Calculated properties

According to LDA (VWN), ZrS in P4/nmm has a density of states N(E) averaged over approximately E_F ± 0.2 eV of 0.715 states/eV per atom.
According to DFT (PBEsol), CaAu4Sb in F-43m has a density of states N(E) averaged over approximately E_F ± 0.2 eV of 0.356 states/eV per atom, a VRH shear modulus G of 28.56 GPa, an aggregate Young's modulus Y (VRH) of 78.97 GPa, an elastic constant C11 of 140.2 GPa, an elastic constant C12 of 98.40 GPa and an elastic constant C44 of 35.17 GPa.
According to r²SCAN+rVV10, HfAgNiCu in Pmmm, No. 47 (at the lattice parameters of HfRhNiCu) has a density of states N(E) averaged over approximately E_F ± 0.2 eV of 1.052 states/eV per atom, an avg. Fermi velocity v_F of 2.861 10⁵ m/s and a largest local magnetic moment (spin contribution) of 0.000 μ_B.
According to DFT-LDA, InPO2 in R-3m has a density of states N(E) averaged over approximately E_F ± 0.2 eV of 0.182 states/eV per atom and an avg. Fermi velocity v_F of 9.012 10⁵ m/s.
According to optB88-vdW, Ta₄C₂PS in P6̄m2, No. 187 (at the lattice parameters of V₄C₂PS) has a density of states N(E) averaged over approximately E_F ± 0.2 eV of 0.328 states/eV per atom.
At the BEEF-vdW level, Co₂Si (dicobalt silicide) in P6̄2m, No. 189 shows a density of states N(E) averaged over approximately E_F ± 0.2 eV of 0.786 states/eV per atom, a spin polarization near E_F of -48.41 % and a largest local magnetic moment (spin contribution) of 1.136 μ_B.
At the DFT (PBEsol) level, TaNi₅ in F4̄3m, No. 216 shows a density of states N(E) averaged over approximately E_F ± 0.2 eV of 0.741 states/eV per atom, a VRH shear modulus G of 119.4 GPa, an aggregate Young's modulus Y (VRH) of 308.6 GPa, an elastic constant C11 of 390.7 GPa, an elastic constant C12 of 176.0 GPa and an elastic constant C44 of 128.2 GPa.
At the r2SCAN meta-GGA level, GaTeS in Cmcm (at 4.5 GPa) shows a density of states N(E) averaged over approximately E_F ± 0.2 eV of 0.285 states/eV per atom.
At the HSE06 hybrid DFT level, V₃C₂N in Immm, No. 71 ((001) biaxial strain, ε = +1%) shows a density of states N(E) averaged over approximately E_F ± 0.2 eV of 0.429 states/eV per atom.
At the optB88-vdW level, La₂AuSi₃ in P6̄m2, No. 187 shows a density of states N(E) averaged over approximately E_F ± 0.2 eV of 0.614 states/eV per atom.
According to DFT (PBEsol), HfAuZn₂ in F4̄3m, No. 216 (at the lattice parameters of HfPdZn₂) has a density of states N(E) averaged over approximately E_F ± 0.2 eV of 0.316 states/eV per atom, an avg. Fermi velocity v_F of 7.192 10⁵ m/s, an orientationally averaged unscreened plasma frequency of 5.574 eV and an orientationally averaged ρλ figure of merit of 12.58 10⁻¹⁶ Ω m².
At the rMS-RPBEl level, Hf₄CuGaC₂ in P6̄m2, No. 187 shows a density of states N(E) averaged over approximately E_F ± 0.2 eV of 0.476 states/eV per atom.
At the HSE12s level, SrRhGa₆ in P4/mmm, No. 123 shows a density of states N(E) averaged over approximately E_F ± 0.2 eV of 0.283 states/eV per atom.
At the HSE06 hybrid DFT level, Ta₂Pd in Fmmm, No. 69 shows a density of states N(E) averaged over approximately E_F ± 0.2 eV of 0.690 states/eV per atom and an avg. Fermi velocity v_F of 5.080 10⁵ m/s.
According to AM05, Pb₂ZnSnSe₄ in R3̄m, No. 166 has a density of states N(E) averaged over approximately E_F ± 0.2 eV of 0.027 states/eV per atom.
According to HISS, Ba2In6BiSb in Amm2 has a density of states N(E) averaged over approximately E_F ± 0.2 eV of 0.300 states/eV per atom.
At the HSE06 hybrid DFT level, Hf₅Ni in P4/mmm, No. 123 shows a density of states N(E) averaged over approximately E_F ± 0.2 eV of 0.755 states/eV per atom.
At the r²SCAN+SOC level, TaW₂Nb in Pm, No. 6 (at the lattice parameters of TaW₂Mo) shows a density of states N(E) averaged over approximately E_F ± 0.2 eV of 0.694 states/eV per atom and an avg. Fermi velocity v_F of 5.727 10⁵ m/s.
At the HSE06 hybrid DFT level, Cr₃MnSn₂ in P4mm, No. 99 shows a density of states N(E) averaged over approximately E_F ± 0.2 eV of 0.611 states/eV per atom.
At the r²SCAN+D3(BJ)-ATM+SOC level, Sc₃RhIn₃Si₂ in P6̄2m, No. 189 (remark: doubtful) shows a density of states N(E) averaged over approximately E_F ± 0.2 eV of 0.298 states/eV per atom.
According to WC, PtGe2 in Fm-3m (on the lattice of PtSn2) has a density of states N(E) averaged over approximately E_F ± 0.2 eV of 0.546 states/eV per atom.
According to DFT-LDA, HfCrSi₂C₄ in P3m1, No. 156 has a density of states N(E) averaged over approximately E_F ± 0.2 eV of 0.264 states/eV per atom, a spin polarization near E_F of 14.54 % and a largest local magnetic moment (spin contribution) of 1.680 μ_B.
At the HSE06 hybrid DFT level, PtAu₂ in C2/m, No. 12 (uniaxially strained by -2.4% along [100]) shows a density of states N(E) averaged over approximately E_F ± 0.2 eV of 0.321 states/eV per atom and a uniaxial normal stress (compression negative) of -0.663 GPa.
According to LAK, Cu₂HgPbS₄ in I4̄2m, No. 121 has a density of states N(E) averaged over approximately E_F ± 0.2 eV of 0.252 states/eV per atom.